crystal & space group & case & theory & remark & result \\
\hline
SnGe$_2$Si$_3$P$_6$ & - & 2D sheet & PBE+D3(BJ) & doubtful: it includes the strain energy of another functional's geometry & energy of mixing from GeSiP2 and SnSiP2 as such sheets 7.453 meV/atom \\
orthorhombic ordered TaAs$_{0.5}$P$_{0.5}$ (010) surface & Imm2, No. 44 & 8.4 Å thick & LDA & - & work function 4.9 eV \\
SnPtSe$_4$ & - & 2D sheet & LDA & - & hole mass (harmonic mean over directions) 0.386 m_e \\
orthorhombic NiIn$_4$ (110) surface & Ccce, No. 68 & 11.1 Å thick & GGA-PBE & - & density of states within about 0.2 eV of the Fermi level 0.544 states/eV per atom \\